Simulation summary

PBEsol+DMFT gives CaTa2NbO8 (space group Cm) a largest long-lived d-shell local moment in the paramagnetic state of 0.549 Bohr magnetons, a largest instantaneous d-electron local moment of 1.467 Bohr magnetons and a quasiparticle mass renormalisation of 1.795.
SOGGA gives a neutral vacancy on the antimony sublattice (site 2 of 4) in Al7GaAs4Sb4 (space group No. 160) (48-atom supercell, referenced to the pure elements) (remark: doubtful: it includes the strain energy of another functional's geometry) a formation energy of 2.44 eV.
DFT-PBEsol predicts that Fe2CdCaGe4O12 (space group No. 5) has a mean atomic volume of 11.9 A^3/atom.
hybrid DFT (HSE06) predicts that In8AlAs9 (space group No. 8) (dopant pair: middle) has a shortest Al–Al distance of 6.062 Å.